| crystal | space group | system | method | remark | result |
|---|---|---|---|---|---|
| MgO | Fm-3m | recoiling O atom, bonded to 6 Mg, 184-atom cell at 0 K, kicked about 3° off [111], 53° from pointing at a bonded neighbour, on a line that passes 0.2 Å from the Mg atom 3.6 Å ahead, one trajectory after a recoil of 67.5 eV | r²SCAN molecular dynamics | - | ΔE_pot at 313.99 fs (relative to the pristine crystal) 21.45 eV |
| Si₃N₄ | - | N knock-on, β-Si₃N₄, site on a C3 axis, CN = 3 (Si), 182-atom cell, T = 0 K, E_PKA = 17.2 eV, initial velocity ≈3° from antiparallel to one PKA→neighbor bond, 58° from parallel to a PKA→neighbor bond, 92° from c, impact parameter b = 1.2 Å to N at 2.5 Å along the path, one MD run | DFT (r2SCAN) | not checked against measurements | trajectory maximum of E_pot − E_pot(perfect crystal) 14.62 eV |
| Si | #227 | Si knock-on, PKA bonded to 4 Si, 144-atom supercell, T = 0 K, recoil about 3° off [210] and 38° from the direction to a bonded neighbor, impact parameter 1.4 Å with the Si atom 3.6 Å ahead, single trajectory at a PKA energy of 17.2 eV | r²SCAN molecular dynamics | - | ΔE_pot at 4.18 fs (relative to the pristine crystal) 1.42 eV; ΔE_pot at 5.26 fs (relative to the pristine crystal) 2.19 eV; ΔE_pot at 7.51 fs (relative to the pristine crystal) 4.00 eV; ΔE_pot at 11.25 fs (relative to the pristine crystal) 5.87 eV; ΔE_pot at 16.88 fs (relative to the pristine crystal) 5.48 eV; ΔE_pot at 24.44 fs (relative to the pristine crystal) 6.96 eV |
| Al₂O₃ | - | O knock-on, corundum, CN = 4 (Al), 190 atoms, 0 K, one run with E_PKA = 24.8 eV, direction [-0.2 -0.8 1 -0.17], 61° off a PKA-to-ligand vector, impact parameter b = 0.9 Å to Al 3.1 Å ahead | PBEsol on r²SCAN geometries | not checked against measurements | trajectory maximum of E_pot − E_pot(perfect crystal) 18.85 eV |
| SiGe | F-43m | recoiling Ge atom, bonded to 4 Si, 144-atom cell at 0 K, kicked about 3° off [110], 33° from pointing at a bonded neighbour, on a line that passes 0.2 Å from the Ge atom 3.9 Å ahead, one trajectory after a recoil of 27.1 eV | PBEsol on r²SCAN geometries | not checked against measurements | trajectory maximum of E_pot − E_pot(perfect crystal) 18.13 eV |
| SiC | P63mc | recoiling Si atom, 4H polytype, on one of the polytype's inequivalent sites, bonded to 4 C, 192-atom cell at 0 K, kicked about 3° off the line of one of its bonds, away from that neighbour, 69° from pointing at a bonded neighbour, 69° from the c axis, on a line that passes 1.6 Å from the C atom 3.2 Å ahead, one trajectory after a recoil of 24.8 eV | r²SCAN molecular dynamics | - | ΔE_pot at 38.94 fs (relative to the pristine crystal) 19.49 eV; ΔE_pot at 55.05 fs (relative to the pristine crystal) 21.41 eV; ΔE_pot at 84.29 fs (relative to the pristine crystal) 18.95 eV; ΔE_pot at 123.28 fs (relative to the pristine crystal) 19.12 eV; ΔE_pot at 185.01 fs (relative to the pristine crystal) 17.75 eV; ΔE_pot at 275.99 fs (relative to the pristine crystal) 16.60 eV |
| HfO₂ | - | Hf knock-on, monoclinic baddeleyite structure, axes a < b < c, β = 99°, bonded to 7 O, 192-atom cell at 0 K, kicked along [1 0.27 -0.19], 39° from pointing at a bonded neighbour, on a line that passes 0.9 Å from the O atom 4.3 Å ahead, one trajectory after a recoil of 11.9 eV | HSE06 on r²SCAN geometries | not checked against measurements; may be off, as a trajectory didn't conserve energy well | trajectory maximum of E_pot − E_pot(perfect crystal) 9.86 eV |
| SiO₂ | - | O knock-on, α-quartz form, 0 K, 180-atom system, one knock-on event transferring 22.6 eV in the [0.45 0.55 -1 -0.62] direction to an atom with 2 bonded Si neighbours, aimed 48° away from one, initial line of flight missing the O site 4.5 Å ahead by 0.6 Å | HSE06 on r²SCAN geometries | not checked against measurements | trajectory maximum of E_pot − E_pot(perfect crystal) 16.67 eV |
| AlN | #186 | Al knock-on, wurtzite structure, bonded to 4 N, 192-atom cell at 0 K, kicked along [0.78 0.11 -0.89 -1], 52° from pointing at a bonded neighbour, on a line that passes 1.0 Å from the Al atom 4.2 Å ahead, one trajectory after a recoil of 42.8 eV | HSE06 on r²SCAN geometries | not checked against measurements | trajectory maximum of E_pot − E_pot(perfect crystal) 32.72 eV |